Compound & System & Functional & Remark & ΔE$_{diss}$(0 K) [eV] \\
\hline
the gas-phase dissociation TaCl4(NiPr2) → TaCl3(NiPr2) + Cl & - & PBE0-D3(BJ)//ωB97X-D3(BJ) & not checked against measurements & 3.66 \\
gas-phase dissociation 4-MeOC6H4NH2 → C6H6N (SMILES Nc1cc[c]cc1) + OCH3 & parent molecule: 4-methoxyaniline & CCSD(T)//ωB97X-D3(BJ) & not checked against measurements & 4.31 \\
gas-phase dissociation YCl2(NEtMe) → YCl2 + NEtMe & - & CCSD(T)//ωB97X-D3(BJ) & not checked against measurements & 3.89 \\
gas-phase dissociation Cr(C2Me2)(CO)4 → Cr(CO)4 + MeC≡CMe & C2Me2: 2-butyne & B2GP-PLYP-D3(BJ)//ωB97X-D3(BJ) & not checked against measurements & 2.21 \\
gas-phase dissociation ScCl2(NMe2) → ScCl(NMe2) + Cl & - & ωB97M-V//ωB97X-D3(BJ) & not checked against measurements & 5.39 \\
the gas-phase dissociation Cr(CO)5(OH2) → Cr(CO)5 + H2O & - & r²SCAN-D4//ωB97X-D3(BJ) & not checked against measurements & 0.83 \\
gas-phase dissociation NiMe2(tmeda) → NiMe2 + tmeda & tmeda: tetramethylethylenediamine & B2GP-PLYP-D3(BJ)//ωB97X-D3(BJ) & not checked against measurements; a ground state's spin is unsure & 2.33 \\
the gas-phase dissociation ScCl2(OtBu) → ScCl2 + OtBu & - & CCSD(T)//ωB97X-D3(BJ) & not checked against measurements & 5.69 \\
gas-phase dissociation SeMe(OtBu) → Se(OtBu) + CH3 & - & PBE0-D3(BJ)//ωB97X-D3(BJ) & not checked against measurements & 2.48 \\
gas-phase dissociation AsMe2(tBu) → AsMe(tBu) + CH3 & - & B2GP-PLYP-D3(BJ)//ωB97X-D3(BJ) & not checked against measurements & 2.69 \\
gas-phase dissociation BCl2(dmae) → BCl2 + dmae & dmae: 2-dimethylaminoethoxo & CCSD(T)//ωB97X-D3(BJ) & not checked against measurements & 6.51 \\
gas-phase dissociation La(vinyl)3 → La(vinyl)2 + C2H3 & - & CCSD(T)//ωB97X-D3(BJ) & not checked against measurements & 3.34 \\
gas-phase dissociation RhCp(vtms) → Rh(vtms) + Cp & vtms: vinyltrimethylsilane & ωB97M-V//ωB97X-D3(BJ) & not checked against measurements & 3.48 \\
gas-phase dissociation Cu(nacnac)(N2) → Cu(N2) + nacnac & nacnac: N,N'-dimethyl-2,4-pentanediiminato & B2GP-PLYP-D3(BJ)//ωB97X-D3(BJ) & not checked against measurements; spin-contaminated; a ligand is only loosely held, with no true bond & 4.48 \\
gas-phase dissociation Sn(dmae)2 → Sn(dmae) + dmae & dmae: 2-dimethylaminoethoxo & ωB97M-V//ωB97X-D3(BJ) & not checked against measurements & 4.07 \\
gas-phase dissociation Pt(CO)2(NMe3) → Pt(CO)(NMe3) + CO & - & r²SCAN-D4//ωB97X-D3(BJ) & not checked against measurements & 0.94 \\
gas-phase dissociation ZrH(iPr)3 → Zr(iPr)3 + H & - & PBE0-D3(BJ)//ωB97X-D3(BJ) & not checked against measurements & 3.13 \\
CF$_3$CHFCF$_3$ → CF$_3$CHCF$_3$ + F (gas phase) & parent molecule: 1,1,1,2,3,3,3-heptafluoropropane & CCSD(T)//ωB97X-D3(BJ) & not checked against measurements & 4.65 \\
gas-phase dissociation CoCp(chd) → Co(chd) + Cp & chd: 1,3-cyclohexadiene & r²SCAN-D4//ωB97X-D3(BJ) & not checked against measurements; the double hybrid and the other functionals disagree; a ground state's spin is unsure & 4.52 \\
gas-phase dissociation Hf(OMe)4(SMe2) → Hf(OMe)3(SMe2) + OCH3 & - & B2GP-PLYP-D3(BJ)//ωB97X-D3(BJ) & not checked against measurements & 5.19 \\
the gas-phase dissociation Ga(NH2)(NHtBu)2 → Ga(NHtBu)2 + NH2 & - & r²SCAN-D4//ωB97X-D3(BJ) & not checked against measurements & 3.50 \\
gas-phase dissociation GeCl2(PMe3) → GeCl(PMe3) + Cl & - & CCSD(T)//ωB97X-D3(BJ) & not checked against measurements & 3.95 \\
gas-phase dissociation AsMe2(tBu) → AsMe2 + tBu & - & PBE0-D3(BJ)//ωB97X-D3(BJ) & not checked against measurements & 2.30 \\
gas-phase dissociation Ge(OH)(OtBu) → Ge(OtBu) + OH & - & CCSD(T)//ωB97X-D3(BJ) & not checked against measurements & 4.55 \\
HfCl$_4$(PH$_3$) → HfCl$_3$(PH$_3$) + Cl (gas phase) & - & CCSD(T)//ωB97X-D3(BJ) & not checked against measurements & 5.09 \\
gas-phase dissociation MgCp2(OH2) → MgCp(OH2) + Cp & - & ωB97M-V//ωB97X-D3(BJ) & not checked against measurements & 3.51 \\
reaction Cr(CO)$_5$(PF$_3$)(g) → Cr(CO)$_5$(g) + PF$_3$(g) & - & ωB97M-V//ωB97X-D3(BJ) & not checked against measurements & 1.65 \\
the gas-phase dissociation TiCl3(Me-amd) → TiCl3 + Me-amd & Me-amd: N,N'-dimethylacetamidinato & ωB97M-V//ωB97X-D3(BJ) & not checked against measurements & 3.35 \\
gas-phase dissociation BMe2(OSiMe3) → BMe(OSiMe3) + CH3 & - & CCSD(T)//ωB97X-D3(BJ) & not checked against measurements & 4.30 \\
NbF$_4$Cl → NbF$_4$ + Cl (gas phase) & - & CCSD(T)//ωB97X-D3(BJ) & not checked against measurements & 3.61 \\
gas-phase dissociation Pd(OH)(dmap) → Pd(OH) + dmap & dmap: 1-dimethylamino-2-propoxo & r²SCAN-D4//ωB97X-D3(BJ) & not checked against measurements & 3.16 \\
gas-phase dissociation Ir(allyl)(CO)2 → Ir(allyl)(CO) + CO & - & CCSD(T)//ωB97X-D3(BJ) & not checked against measurements & 2.43 \\